{"formula": "WSnS₄", "sg": "P1", "xc": "BEEF-vdW", "computed band gap [eV]": 0.00}
{"formula": "Ta₅Nb₇", "sg": "Cmmm", "case": "neutral Nb-on-Ta antisite (site 2 of 3), 24-atom cell, Nb-rich", "xc": "PET-MAD-S 1.6 (machine-learned potential)", "E_form [eV]": -0.01}
{"formula": "RuNi₂Cu₂Al₅", "case": "(110)-oriented film, about 8 Å thick (on the ordered crystal's own axes)", "xc": "optB88-vdW", "electron work function [eV]": 4.96}
{"formula": "InGa₅Te₄S₂", "sg": "Cm", "xc": "PET-OMAD-S+D3(BJ) (machine-learned potential)", "bulk modulus B_0 [GPa]": 27}
{"formula": "NaPSe₃", "sg": "C2/m", "case": "(110) facet, 12.0 Å film", "xc": "DFT (r2SCAN)", "computed E_g^dir [eV]": 1.687}
{"formula": "NbVSb₄", "sg": "Cm", "xc": "DFT (r2SCAN)", "ΔH_f [eV atom⁻¹]": -0.20}
{"formula": "SnMoS₃Se", "sg": "C2/m", "case": "2D sheet, 2 layers", "xc": "DFT (LDA)", "N(E) within ~0.2 eV of E_F [states/eV per atom]": 0.443}
{"formula": "CsNaHgF6", "sg": "P312", "xc": "DFT (PBEsol)", "unit-cell parameter a [Å]": 5.902, "c lattice constant [Å]": 6.229, "calculated density [g/cc]": 4.157, "nearest-neighbor distance averaged over all atoms [Å]": 2.203, "minimum atomic pair distance r_min [Å]": 2.081}
{"formula": "Al₃GaSb₄", "sg": "P-43m", "xc": "DFT (LDA)", "atomic volume [Å3/atom]": 28.2}
{"formula": "Mn₂AlSi", "sg": "I4/mmm", "case": "(100) facet, 7.5 Å film", "xc": "SOGGA", "N(E) within ~0.2 eV of E_F [states/eV per atom]": 0.677, "spin polarisation of the electronic states near the Fermi level [%]": -7.10, "largest on-site spin moment [μ_B]": 3.126}
{"formula": "Ti₂Co₇", "sg": "Fmmm", "xc": "DFT (r2SCAN)", "remark": "doubtful; without LO-TO splitting", "highest phonon wavenumber at q = 0 (without LO–TO splitting) [cm-1]": 388}
{"formula": "Pb2Sn2Se3Te", "sg": "Amm2", "xc": "rVV10", "remark": "doubtful: the gap is so narrow that the bands may be inverted", "electron effective mass m* [m_0]": 0.16}
{"formula": "Fe₅Co₂", "sg": "R-3m", "xc": "DFT (r2SCAN)", "N(E) within ~0.2 eV of E_F [states/eV per atom]": 0.300, "spin polarisation of the electronic states near the Fermi level [%]": -24.15, "largest on-site spin moment [μ_B]": 2.840}
{"formula": "Ti₃ZnCN", "sg": "P-3m1", "case": "substitutional Si on the C site, 1 in 8", "xc": "DFT (PBEsol)", "N(E) within ~0.4 eV of E_F [states/eV per atom]": 0.481}
{"formula": "Ta₂AlC MAX phase", "sg": "P6₃/mmc", "case": "substitutional Cr on the Al site, 1 in 8", "xc": "hybrid DFT (HSE06)", "remark": "doubtful", "net spin magnetisation per cell [μ_B]": 3.683}
{"formula": "AgSbTe₂ (silver antimony telluride)", "sg": "P-3m1", "case": "neutral Te vacancy (next to 3 Ag and 3 Sb), 36-atom cell", "xc": "hybrid DFT (HSE06)", "N(E) within ~0.4 eV of E_F [states/eV per atom]": 0.310}